Computed values

## methyl-functionalized amorphous SiO2 (model of SiOCH) with 2.8 Si-CH3/nm² and 1.4 OH/nm², reaction O-H* + CoCp2 → O-Co(C5H5)* + CpH (CoCp2 = bis(cyclopentadienyl)cobalt) at a full inhibitor layer of (dimethylamino)trimethylsilane (bound by SiMe3(NMe2) + H* → SiC3H9* + C2H7N; 0.7 per nm²), 1.45 nm² cell, gas at 10 Pa
transition-state theory on optB88-vdW//r²SCAN+rVV10 results
remark: not checked against measurements; one patch of a glass that a learned potential made; the slab may have a lower form; with estimated vibrations
log10 of the site-normalised net rate (s⁻¹) at 150 °C, parallel reactions not considered: -10.3
log10 of the site-normalised net rate (s⁻¹) at 250 °C, parallel reactions not considered: -8.3
log10 of the site-normalised net rate (s⁻¹) at 350 °C, parallel reactions not considered: -6.9